Computed values

sodium europium chromium oxide NaEuCr₂O₈ [I4̄m2, No. 119] | r2SCAN | net magnetic moment: 0.00 μB/atom
intermetallic SrMgCu [P6̄2m, No. 189] | r2SCAN | mean Bader charge (Sr): 1.24 e | mean Bader charge (Mg): 0.89 e | mean Bader charge (Cu): -2.13 e
YZnAl4 [Cmcm] | r2SCAN | unscreened plasma energy of free electrons: 4.55 eV | least unscreened plasma energy over polarisations: 4.07 eV | lowest plasmon: 14.48 eV | plasmonic quality −ε1/ε2 at 633 nm: 0.26 | sunlight absorbed by an opaque piece: 30 % | daylight through a 10 nm film: 13 %
copper vanadium selenide CuV₄Se₈ [F4̄3m, No. 216] | HSE06 | computed band gap: 0.00 eV
intermetallic Mg₃Ni₄In [P4/mmm, No. 123] | r2SCAN | resistivity times mean free path along worst axis: 11.5 ×10⁻¹⁶ Ω m² | spin polarisation of current: 54 %
ordered Cs₁.₅Na₀.₅MgPb [Pm, No. 6] | r2SCAN | mean electron effective mass: 0.21 m_e
intermetallic La₄PtSn₈ [Pmm2, No. 25] | r2SCAN | electrons per atom (filled shells, Sn 5s): 1.4 | band centre from the Fermi level (filled shells, Sn 5s): -7.05 eV | electrons per atom (filled shells, Sn 5p): 2.6 | band centre from the Fermi level (filled shells, Sn 5p): -2.19 eV
Cs₄H₂ClF [Imma, No. 74] | r2SCAN+rVV10 | volume: 32.6 Å³/atom
intermetallic ZrBi [Cmcm, No. 63] | r2SCAN | mean Bader charge (Zr): 1.14 e | mean Bader charge (Bi): -1.14 e
barium cobalt rhodium oxide Ba₂CoRhO₆ [I4/mmm, No. 139] | r2SCAN+U | field gradient Vzz (Ba): 0.78 ×10²¹ V/m² | field gradient's asymmetry (Ba): 0.00 | quadrupole coupling size (Ba): 4.44 MHz | highest NQR line (Ba): 2.22 MHz | field gradient Vzz (Co): 9.95 ×10²¹ V/m² | field gradient's asymmetry (Co): 0.00
La₆SiSe₃S₂ [C2/m, No. 12] | r2SCAN+rVV10 | interband ε2 (0.5 eV): 33 | interband ε2 (0.75 eV): 12 | interband ε2 (1 eV): 4.7 | interband ε2 (1.25 eV): 3.6 | interband ε2 (1.5 eV): 4.2 | interband ε2 (2 eV): 4.5
intermetallic Ti₂NiRu [P4/mmm, No. 123] | r2SCAN | elastic constant (C11): 302 GPa | elastic constant (C12): 123 GPa | elastic constant (C13): 146 GPa | elastic constant (C33): 307 GPa | elastic constant (C44): 83.8 GPa | elastic constant (C66): 55.9 GPa